{"formula": "N2H4* + O* -> NH2NH* + OH* on W (110)", "xc": "rev-vdW-DF2", "remark": "the barrier may be too low, as DFT didn't follow the whole path", "TS N···H distance (bond cleavage) [Å]": 1.40, "d_TS(H-O), forming bond [Å]": 1.12, "modulus of the imaginary harmonic frequency of the transition structure on a rigid slab [1/cm]": 511, "Bader charge on the adsorbate in the transition state (net) [e]": -1.06, "zero-point energy correction to the forward activation energy [eV]": -0.12}
{"formula": "H loss from adsorbed Mo(NH2)I3 to give Mo(NH)I3* and H* on β-Mo2N(001) with Mo/N termination", "xc": "rev-vdW-DF2", "remark": "the program warned about an electronic state", "TS N···H distance (bond cleavage) [Å]": 1.46, "modulus of the imaginary harmonic frequency of the transition structure on a rigid slab [1/cm]": 1330, "Bader charge on the adsorbate in the transition state (net) [e]": -1.11, "zero-point energy correction to the forward activation energy [eV]": -0.24}
{"formula": "surface dissociation step Ti(NH)Br* + * → TiNBr* + H* on N/Ti-terminated TiN(100)", "xc": "rev-vdW-DF2", "remark": "the barrier may be too low, as DFT didn't follow the whole path", "TS N···H distance (bond cleavage) [Å]": 1.44, "modulus of the imaginary harmonic frequency of the transition structure on a rigid slab [1/cm]": 1209, "Bader charge on the adsorbate in the transition state (net) [e]": -0.56, "zero-point energy correction to the forward activation energy [eV]": -0.10}
{"formula": "reaction NH2* + O* → NH* + OH* on Si-terminated C54-TiSi2(111)", "xc": "rev-vdW-DF2", "remark": "the surface itself rearranges", "TS N···H distance (bond cleavage) [Å]": 1.31, "d_TS(H-O), forming bond [Å]": 1.23, "modulus of the imaginary harmonic frequency of the transition structure on a rigid slab [1/cm]": 1102, "Bader charge on the adsorbate in the transition state (net) [e]": -2.19, "zero-point energy correction to the forward activation energy [eV]": -0.15}
{"formula": "reaction Hf(N(CH3)2)2(NH2)* → Hf(HN(CH3)2)(N(CH3)2)(NH)* on Hf/N-terminated HfN(100)", "xc": "rev-vdW-DF2", "remark": "the program warned about an electronic state", "TS N···H distance (bond cleavage) [Å]": 1.33, "d_TS(N-H), forming bond [Å]": 1.36, "modulus of the imaginary harmonic frequency of the transition structure on a rigid slab [1/cm]": 1379, "Bader charge on the adsorbate in the transition state (net) [e]": -0.53, "zero-point energy correction to the forward activation energy [eV]": -0.16}
{"formula": "decomposition of surface-bound CNH to surface-bound CN and hydrogen adatom on Mo(110)", "xc": "rev-vdW-DF2", "TS N···H distance (bond cleavage) [Å]": 1.34, "modulus of the imaginary harmonic frequency of the transition structure on a rigid slab [1/cm]": 1209, "Bader charge on the adsorbate in the transition state (net) [e]": -1.17, "zero-point energy correction to the forward activation energy [eV]": -0.18}
{"formula": "hydrogen transfer from adsorbed Ta(NH2)Br2 to the N-terminated ε-TaN(10-11) surface to form adsorbed Ta(NH)Br2", "xc": "rev-vdW-DF2", "TS N···H distance (bond cleavage) [Å]": 1.19, "modulus of the imaginary harmonic frequency of the transition structure on a rigid slab [1/cm]": 400, "Bader charge on the adsorbate in the transition state (net) [e]": -0.32, "zero-point energy correction to the forward activation energy [eV]": -0.16}
{"formula": "reaction HMe-amd* → Me-amd* + H* on Ir(111)", "case": "HMe-amd: N,N'-dimethylacetamidine, Me-amd: N,N'-dimethylacetamidinate", "xc": "rev-vdW-DF2", "TS N···H distance (bond cleavage) [Å]": 1.39, "modulus of the imaginary harmonic frequency of the transition structure on a rigid slab [1/cm]": 1131, "Bader charge on the adsorbate in the transition state (net) [e]": 0.03, "zero-point energy correction to the forward activation energy [eV]": -0.19}
{"formula": "decomposition of surface-bound CNH to surface-bound CN and hydrogen adatom on Rh(111)", "xc": "rev-vdW-DF2", "TS N···H distance (bond cleavage) [Å]": 1.37, "modulus of the imaginary harmonic frequency of the transition structure on a rigid slab [1/cm]": 1127, "Bader charge on the adsorbate in the transition state (net) [e]": -0.39, "zero-point energy correction to the forward activation energy [eV]": -0.19}
{"formula": "surface dissociation step CH3NH2* + * → CH3NH* + H* on Ni/Si-terminated NiSi(111)", "xc": "rev-vdW-DF2", "TS N···H distance (bond cleavage) [Å]": 1.52, "modulus of the imaginary harmonic frequency of the transition structure on a rigid slab [1/cm]": 1104, "Bader charge on the adsorbate in the transition state (net) [e]": -0.64, "zero-point energy correction to the forward activation energy [eV]": -0.22}
{"formula": "the reaction NH3* → NH2* + H* on Ru(0001) precovered with 2.9 tmm per nm²", "case": "1.02 nm² cell, tmm: trimethylenemethane", "xc": "rev-vdW-DF2", "TS N···H distance (bond cleavage) [Å]": 1.56, "modulus of the imaginary harmonic frequency of the transition structure on a rigid slab [1/cm]": 1066, "Bader charge on the adsorbate in the transition state (net) [e]": -0.29, "zero-point energy correction to the forward activation energy [eV]": -0.26}
{"formula": "H atom transfer from adsorbed HN(CH3)2 to the Al-terminated Al3Ti(110) surface, leaving N(CH3)2*", "xc": "rev-vdW-DF2", "TS N···H distance (bond cleavage) [Å]": 1.57, "modulus of the imaginary harmonic frequency of the transition structure on a rigid slab [1/cm]": 1140, "Bader charge on the adsorbate in the transition state (net) [e]": -1.03, "zero-point energy correction to the forward activation energy [eV]": -0.26}